Q: What does detailed balance with unit sticking on r2SCAN+rVV10//rev-vdW-DF2 give for Al(CH3)2F/Mo(321) (remark: the same calculation in rev-vdW-DF2 missed its lab check on binding energies)?
A: The lg(k_des/s⁻¹) at T = 200 °C is -11.1, the lg(k_des/s⁻¹) at T = 300 °C is -6.0 and the lg(k_des/s⁻¹) at T = 400 °C is -2.4.